DFT results

r2SCAN predicts that nitrogen at the oxygen position in A-type lanthanum oxide (in its lowest form at each charge) (remark: the supercell may bias an open shell's anisotropy; not checked against measurements) has a rate of change of formation energy with (001) in-plane biaxial tensile strain at charge 0 of -28 meV/% and a ∂E$_{form}$/∂ε for [100] uniaxial loading with free lateral relaxation, tensile strain positive, charge 0 of -5 meV/%.
DD-r2SCAN gives antimony at the silicon position in α-quartz silica (in its lowest form at each charge) (remark: the supercell may bias an open shell's anisotropy; not checked against measurements) a rate of change of formation energy with (001) in-plane biaxial tensile strain at charge 0 of -35 meV/%, a dE_f/dε for uniaxial stress ∥ [100] (ε > 0 in tension, q = 0, min. over orientations) of -20 meV/% and a rate of change of the formation energy with uniaxial-stress tensile strain along [100], q = 0, highest value over orientations of -4 meV/%.
r2SCAN predicts that an interstitial molybdenum atom in α-alumina (in its lowest form at each charge) (remark: the supercell may bias an open shell's anisotropy; not checked against measurements) has a ∂E^f/∂ε$_{biax}$, (001) plane, tensile ε > 0, q = +2, E$_{F}$ = VBM of -279 meV/% and a strain sensitivity of the charged-state formation energy at the VBM, q = +2, uniaxial tensile stress along [100], signed per unit tensile strain of -98 meV/%.
DD-r2SCAN gives tin at the zinc position in ZnO (zinc oxide) (in its lowest form at each charge) (remark: unreliable, as a carrier is only weakly bound; not checked against measurements) a ∂E^f/∂ε$_{biax}$, (001) plane, tensile ε > 0, q = +1, E$_{F}$ = VBM of -145 meV/% and a strain sensitivity of the charged-state formation energy at the VBM, q = +1, uniaxial tensile stress along [100], signed per unit tensile strain of -40 meV/%.
r2SCAN predicts that tungsten at the hafnium position adjacent to an oxygen vacancy in monoclinic hafnium oxide (in its lowest form at each charge) (remark: the supercell may bias an open shell's anisotropy; not checked against measurements) has a rate of change of formation energy with (001) in-plane biaxial tensile strain at charge 0 of 64 meV/% and a ∂E$_{form}$/∂ε for [100] uniaxial loading with free lateral relaxation, tensile strain positive, charge 0 of 17 meV/%.
r2SCAN gives nickel at the titanium position in anatase titanium dioxide (in its lowest form at each charge) (remark: the supercell may bias an open shell's anisotropy; not checked against measurements) a ∂E^f/∂ε$_{biax}$, (001) plane, tensile ε > 0, q = -1, E$_{F}$ = VBM of -101 meV/% and a strain sensitivity of the charged-state formation energy at the VBM, q = -1, uniaxial tensile stress along [100], signed per unit tensile strain of -41 meV/%.
r2SCAN gives lithium at the zinc position adjacent to nitrogen at the oxygen position in InGaZnO$_{4}$ (IGZO) (P2/m, no. 10) (with its cations ordered, in its lowest form at each charge) (remark: the supercell may bias an open shell's anisotropy; not checked against measurements) a ∂E^f/∂ε$_{biax}$, (001) plane, tensile ε > 0, q = -1, E$_{F}$ = VBM of -42 meV/% and a strain sensitivity of the charged-state formation energy at the VBM, q = -1, uniaxial tensile stress along [100], signed per unit tensile strain of -4 meV/%.
HSE06 predicts that an oxygen divacancy in HfZrO$_{4}$ (HZO) (Pc, no. 7) (an ordered alloy, in its lowest form at each charge) (remark: the pair may not be bound; not checked against measurements) has a ∂E^f/∂ε$_{biax}$, (001) plane, tensile ε > 0, q = +4, E$_{F}$ = VBM of 44 meV/% and a strain sensitivity of the charged-state formation energy at the VBM, q = +4, uniaxial tensile stress along [100], signed per unit tensile strain of 19 meV/%.
HSE06 gives magnesium at the silicon position in β-silicon nitride (in its lowest form at each charge) (remark: the supercell may bias an open shell's anisotropy; not checked against measurements) a ∂E^f/∂ε$_{biax}$, (001) plane, tensile ε > 0, q = -1, E$_{F}$ = VBM of -259 meV/%, a minimum ∂E$_{form}$/∂ε over orientations, uniaxial tension along [100] with lateral relaxation, charge state -1, Fermi level at E$_{v}$ of -115 meV/% and a max ∂E$_{form}$/∂ε for [100] uniaxial stress, tension positive, maximum taken over orientations, charge state q = -1, ε$_{F}$ = VBM of -24 meV/%.
DD-r2SCAN gives an indium vacancy in bixbyite indium oxide (in its lowest form at each charge) (remark: the supercell may bias an open shell's anisotropy; not checked against measurements) a lower bound over defect orientations of the formation energy change per unit tensile biaxial strain in the (001) plane, defect charge 0 of -71 meV/%, a (dE_f/dε_∥)_max over orientations, (001) biaxial strain, tension positive, q = 0 of 8 meV/%, a dE_f/dε for uniaxial stress ∥ [110] (ε > 0 in tension, q = 0, min. over orientations) of -63 meV/% and a rate of change of the formation energy with uniaxial-stress tensile strain along [110], q = 0, highest value over orientations of 69 meV/%.
HSE06 gives nitrogen at the oxygen position adjacent to silicon at the gallium position in β-gallium oxide (C2/m, no. 12) (in its lowest form at each charge) (remark: the pair may not be bound; the supercell may bias an open shell's anisotropy; not checked against measurements) a ∂E^f/∂ε$_{biax}$, (001) plane, tensile ε > 0, q = +1, E$_{F}$ = VBM of -1 meV/% and a strain sensitivity of the charged-state formation energy at the VBM, q = +1, uniaxial tensile stress along [100], signed per unit tensile strain of -6 meV/%.
DD-r2SCAN gives silver at the germanium position in rutile germanium dioxide (in its lowest form at each charge) (remark: the supercell may bias an open shell's anisotropy; not checked against measurements) a rate of change of formation energy with (001) in-plane biaxial tensile strain at charge 0 of -180 meV/% and a ∂E$_{form}$/∂ε for [100] uniaxial loading with free lateral relaxation, tensile strain positive, charge 0 of -47 meV/%.